First-principles data

Within derived from AMSET without the carriers' screening of phonons (r2SCAN's bands fitted to HSE06's, with spin-orbit coupling), and from the phonons' Boltzmann equation (r2SCAN), Ag$_2$Ga$_2$TeSe$_3$ [No. 5] is found to have a peak p-type ZT at 600 K with the lattice thermal conductivity scaled from 300 K of 0.75. Within r2SCAN, without spin-orbit coupling, over all directions, CaBi$_4$O$_9$ (calcium bismuth oxide) [No. 13] is found to have an effective mass of electrons of 1.22 m₀. the Ca-Ag-Zn compound CaAg$_{10}$Zn$_2$ [No. 69] was studied in r²SCAN, where its crystallographic density D$_x$ equals 8.76 g/cm3, its formation energy with respect to competing phases equals 15 meV atom⁻¹, its cohesion energy equals 2.69 eV per atom and its D(E$_F$) equals 0.29 per eV per atom. The (11-23) surface of RbAuTe (rubidium gold telluride) [No. 194] was studied in r2SCAN+rVV10, where its γ$_{surf}$ equals 0.35 J/m^2. Within r²SCAN, the (111) surface of TaNb$_2$B$_2$ (tantalum niobium boride) [No. 127] is found to have an E$_{vac}$ − E$_F$ of 4.40 eV. Within r²SCAN, RuZn [P4/nmm] is found to have a current spin polarization (I$_{maj}$ − I$_{min}$)/(I$_{maj}$ + I$_{min}$) of 0.00 %, a lowest Drude plasma frequency in any crystal direction of 3.25 eV, a maximum directional plasma frequency ω$_p$,max of 3.45 eV, a ρ$_{0λ}$ of 21.9 10⁻¹⁶ Ω m², a resistivity times electron mean free path along the axis where the product is smallest of 21.3 10⁻¹⁶ Ω m² and a (ρλ)_max (worst axis) of 23.1 10⁻¹⁶ Ω m². Within HSE06, on the structure from r2SCAN, ScCrTeO$_6$ [No. 163] is found to have an electronic dielectric constant of 4.10. MgGa$_2$SnN$_4$ (magnesium gallium tin nitride) [No. 121] was studied in BSE on r2SCAN, where its X-ray linear dichroism (XLD) at the nitrogen K edge equals 0.50 Mb and its energy of the first N K-edge peak below the conduction band minimum (BSE) equals -2.7 eV. The (0001) surface of Sr$_3$ZnO$_4$ (strontium zinc oxide) [No. 167] was studied in r²SCAN, where its valence band maximum below the vacuum level equals 3.39 eV. Ba$_2$MgS$_3$ (barium magnesium sulfide) [No. 62] was studied in r2SCAN+rVV10, where its computed smallest valence-to-conduction band separation at the same k-point equals 2.64 eV. Within r²SCAN, CuBSeS [No. 24] is found to have a computed bandgap energy of 1.84 eV. W$_3$B (tungsten boride) [No. 63] was studied in r²SCAN, where its bulk modulus B equals 333 GPa. Within r2SCAN+rVV10, Ni$_3$Sb$_2$Te$_2$ [No. 8] is found to have a bulk modulus B of 89 GPa. Sc$_3$AlO$_6$ (scandium aluminum oxide) [No. 148] was studied in Boltzmann equation in r2SCAN, where its fraction of the phonon thermal conductivity carried by interband tunneling at 300 K (r2SCAN BTE) equals 4.50 %, its ratio of the largest to the smallest principal lattice thermal conductivity at 300 K calculated with r2SCAN equals 1.13, its lowest directional κ$_L$ at 300 K (r2SCAN) equals 16.07 W m-1 K-1, its mean phonon Γ/ω (r2SCAN, 300 K) equals 1.1 % and its BTE-calculated mean phonon thermal conductivity κ$_{ph}$ at 300 K using the r²SCAN functional equals 17.50 W m-1 K-1. TaBSe [R-3m] was studied in vdW-DF-cx, where its mean atomic volume equals 14.8 Å³/atom. the Mn-Be compound MnBe$_3$ [No. 123] was studied in r²SCAN, where its mean atomic volume equals 8.7 Å³/atom.